DFT results

With rev-vdW-DF2, we obtain for the reaction Rh(MeCp)(chd)* + O* → Rh(cyclo[C(CH2)CHCHCHCH])(chd)* + OH* on Rh(211) (chd: 1,3-cyclohexadiene) a stretched C-H bond length in the TS geometry (bond breaking) of 1.45 Å, a H-O bond length in the transition state (forming bond) of 1.42 Å, a TS imaginary mode frequency with a frozen slab (absolute value) of 1453 cm⁻¹, a net adsorbate charge at the transition state from Bader analysis of -0.68 e and a ZPE(TS) − ZPE(reactant state) of -0.16 eV. Calculations on HCHO* -> HCO* + H* on PtSi(011) with Si termination, in the b < a < c setting with rev-vdW-DF2 yield a stretched C-H bond length in the TS geometry (bond breaking) of 1.68 Å, a TS imaginary mode frequency with a frozen slab (absolute value) of 819 cm⁻¹, a net adsorbate charge at the transition state from Bader analysis of -1.14 e and a ZPE(TS) − ZPE(reactant state) of -0.16 eV.